DFT results

| formula | system | theory | remark | result |
|---|---|---|---|---|
| NH bound to hydroxylated monoclinic HfO$_{2}$($\bar{1}$11), areal OH densities: terminal 2.3/nm², bridging 2.3/nm² | 0.76 intact molecules per nm² | r2SCAN+rVV10 | - | deformation energy of the surface 0.72 eV; deformation energy of the adsorbate 0.02 eV; interaction energy of the deformed adsorbate and surface -2.81 eV; nonlocal dispersion term of the adsorption energy -0.14 eV; zero-point energy change on adsorption 0.23 eV; highest harmonic wavenumber of the adsorbate 3486 cm-1 |
| N$_{2}$ on the pristine trigonal α-quartz SiO$_{2}$ (0001) surface closed by siloxane bridges | 0.70 intact molecules per nm² | r2SCAN+rVV10 | - | deformation energy of the surface 0.00 eV; deformation energy of the adsorbate 0.00 eV; interaction energy of the deformed adsorbate and surface -0.11 eV; nonlocal dispersion term of the adsorption energy -0.08 eV; zero-point energy change on adsorption 0.01 eV; highest harmonic wavenumber of the adsorbate 2428 cm-1 |
| CH$_{2}$F$_{2}$ adsorbed on the hydroxylated (0001) surface of α-Al$_{2}$O$_{3}$, with 15.3 bridging OH groups per nm² | 0.73 intact molecules per nm² | r2SCAN+rVV10 | - | deformation energy of the surface 0.05 eV; deformation energy of the adsorbate 0.01 eV; interaction energy of the deformed adsorbate and surface -0.44 eV; nonlocal dispersion term of the adsorption energy -0.15 eV; zero-point energy change on adsorption 0.03 eV; highest harmonic wavenumber of the adsorbate 3141 cm-1 |
| Ti(NMe2)4 adsorbed on bare Mo(110) | 0.89 intact molecules per nm² | r2SCAN+rVV10 | - | deformation energy of the surface 0.44 eV; deformation energy of the adsorbate 1.90 eV; interaction energy of the deformed adsorbate and surface -5.84 eV; nonlocal dispersion term of the adsorption energy -1.32 eV |
| Zr(NMe2)4 adsorbed on Si(111), with one H on each top Si atom | 0.87 intact molecules per nm² | r2SCAN+rVV10 | - | deformation energy of the surface 0.03 eV; deformation energy of the adsorbate 0.03 eV; interaction energy of the deformed adsorbate and surface -0.63 eV; nonlocal dispersion term of the adsorption energy -0.52 eV |
| SiMe3(OMe) adsorbed on bare Cu(111) | coverage 1.14 per nm², intact | r2SCAN+rVV10 | - | deformation energy of the surface 0.05 eV; deformation energy of the adsorbate 0.08 eV; interaction energy of the deformed adsorbate and surface -0.80 eV; nonlocal dispersion term of the adsorption energy -0.48 eV |
| aniline adsorbed on bare rutile TiO2(110) | 0.87 intact molecules per nm² | r2SCAN+rVV10 | - | deformation energy of the surface 0.27 eV; deformation energy of the adsorbate 0.05 eV; interaction energy of the deformed adsorbate and surface -2.09 eV; nonlocal dispersion term of the adsorption energy -0.52 eV |
| pyridine adsorbed on Si0.5Ge0.5(100)-(2×1), with one Cl on each dimer atom | 0.82 intact molecules per nm² | r2SCAN+rVV10 | one random arrangement of the alloy; a bond of the surface opens | deformation energy of the surface 1.75 eV; deformation energy of the adsorbate 0.06 eV; interaction energy of the deformed adsorbate and surface -2.40 eV; nonlocal dispersion term of the adsorption energy -0.46 eV |
| HCOOH/monoclinic WO$_{3}$(001) adsorption system, bare surface | 0.92 intact molecules per nm² | r2SCAN+rVV10 | - | deformation energy of the surface 0.30 eV; deformation energy of the adsorbate 0.10 eV; interaction energy of the deformed adsorbate and surface -1.68 eV; nonlocal dispersion term of the adsorption energy -0.25 eV; zero-point energy change on adsorption 0.06 eV; highest harmonic wavenumber of the adsorbate 3136 cm-1 |